DFT results

When mercury on the aluminum site (HgAl) in LaZn2Al2 (I4/mmm, #139) (1/10 substitution) is calculated with AM05, the density of states within about 0.4 eV of the Fermi level is 0.361 states/eV per atom.